Task: estimate the r2SCAN result for InNi4Ce2Si3 (P-4m2).
Answer: E_f -0.67 eV per atom

Q: What does PET-OMat-S (machine-learned potential) give for InCu2Sn4 (R-3m)?
A: The E_f is 0.01 eV per atom.

Q: What does SevenNet-0+D3(BJ) (machine-learned potential) give for HfRb4Te4 (I-42m)?
A: The E_f is -0.86 eV per atom.

Task: estimate the MACE-MPA-0 (machine-learned potential) result for CrZrGe (I4/mmm) (remark: not the ground state).
Answer: E_f -0.46 eV per atom

Task: estimate the r2SCAN result for MgPt4Sc5 (P4/mmm).
Answer: E_f -1.08 eV per atom

Task: estimate the r²SCAN+D3(BJ) result for Zr3Se2 (I4/mmm).
Answer: E_f -1.25 eV per atom

Q: What does HSE06+D3(BJ) give for HfTiS2Se2 (P2/m) (remark: doubtful: it includes the strain energy of another functional's geometry)?
A: The E_f is -1.54 eV per atom.

Task: estimate the PBEsol result for AlHg2LiSe4 (I-4).
Answer: E_f -0.63 eV per atom

Task: estimate the PBEsol result for SnIr6Hf (Cmmm) (Cmmm order).
Answer: E_f -0.37 eV per atom

Q: What does N12 give for SnHgCu2SeTe3 (Cm)?
A: The E_f is -0.16 eV per atom.

Task: estimate the GAM result for ZnHg5S4Te2 (P3m1).
Answer: E_f -0.03 eV per atom

Task: estimate the r2SCAN result for Sr3SiN3 (R-3).
Answer: E_f -1.08 eV per atom